Simulation summary

Crystal  Space group  Functional  Shear modulus of elasticity [GPa]  Young's modulus [GPa]
Fe2VAl  R3m  r2SCAN  163  397
S₂Sb₂Se  Pnma  r2SCAN+rVV10  15.2  38.8
AlGaMo  Amm2  r2SCAN  110  270
CsTe₃Th₂  P3̄m1  r2SCAN  15  41